Within HSE06 + spin-orbit coupling, grumiplucite (HgBi2S4) is found to have an equilibrium electron-hole pair density of the undoped crystal at 900 K of 1.9e+16 cm^-3.

HfBa2Te2S2 (space group I4/mmm) was studied in r²SCAN + spin-orbit coupling (remark: The undoped crystal's own electrons and holes change the coefficient by 10 μV/K or more up to 10¹⁸ per cm³ at 300 K, up to 10¹⁹ at 600 K and up to 10²⁰ at 900 K, and the second set's often at heavier doping and lower temperature too. Those values, of which some even have their sign reversed, hang on the gap, and on giving electrons and holes the same relaxation time. r2SCAN usually makes a gap too narrow. HSE06 gives these bands a gap of 0.56 eV), where its undoped conductivity σ divided by scattering time τ at 300 K equals 0.015 ×10¹⁸ per Ω m s, its undoped conductivity σ divided by scattering time τ at 600 K equals 0.42 ×10¹⁸ per Ω m s and its undoped conductivity σ divided by scattering time τ at 900 K equals 1.6 ×10¹⁸ per Ω m s.